Simulation summary

Q: What does r2SCAN ΔSCF on r2SCAN+rVV10 geometries give for a surface O atom (bonded to 4 La; 3.4 Å below the adsorbate-free surface's top heavy atom) beside the adsorbed product of the step O-H* + MoO2Cl2 → O-MoO2Cl* + HCl on hydroxylated hexagonal La2O3(0001) with a surface OH concentration of 10.0 × 10¹⁴ cm⁻² (areal coverage of 0.83 per square nanometer) (remark: its lab check passed, but had no case like this; one of several forms of this termination; the surface is metastable, as it has a lower form; the substrate's O line converged slowly; the product may have lower forms)?
A: The initial-state part of the O 1s shift (relative to the substrate's own line) is -0.36 eV.

Q: What does r2SCAN ΔSCF on r2SCAN+rVV10 geometries give for an O atom (bonded to C) of intact adsorbed CO on amorphous Al2O3 surface at a coverage of 7.2 F atoms per nm² (areal coverage of 0.90 per square nanometer) (remark: its lab check passed, but had no case like this; one small patch, and a learned potential made the glass; the surface is metastable, as it has a lower form)?
A: The initial-state part of the O 1s shift (relative to the substrate's own line) is 4.06 eV.